First-principles data

## wurtzite ZnO [P6₃mc], -0.8% equibiaxial strain in (101̄0)
r2SCAN meta-GGA results
lattice constant c: 5.189 Å
density: 5.723 g/cm³
mean distance to the nearest neighbour: 1.970 Å
shortest distance from O to its first shell of neighbours: 1.970 Å
longest distance from O to its first shell of neighbours: 1.979 Å
strain normal to the (10-10) plane: 1.012 %
experimental value: unstrained ZnO (P63mc): a = 3.25, c = 5.21 Å, density 5.6 g/cm³ (pigment)

## CsKPdGe2 [P-6m2], +1% biaxial strain in the (10-10) plane
HSE06 hybrid DFT results
lattice constant c: 7.003 Å
density: 3.191 g/cm³
mean distance to the nearest neighbour: 2.784 Å
shortest distance from Cs to its first shell of neighbours: 3.469 Å
longest distance from Cs to its first shell of neighbours: 3.487 Å
strain normal to the (10-10) plane: -0.672 %